Calculated properties

amorphous InGaZnO4 with a low mass density of 5.53 g cm⁻³, In atom (bonded to 6 O; 2.62 Å from the defect) at interstitial H (charge +1; as a hydroxyl; nearest metals In at 2.6 Å, Ga at 2.6 Å, In at 3.0 Å, Ga at 3.0 Å and Zn at 3.5 Å) by DFT (r2SCAN) (remark: such values missed their lab check, which had only other elements; a learned potential made the glass; includes a lasting rearrangement of the glass) -> ¹¹⁵In quadrupolar coupling constant C_Q 188 MHz, EFG tensor asymmetry 0.54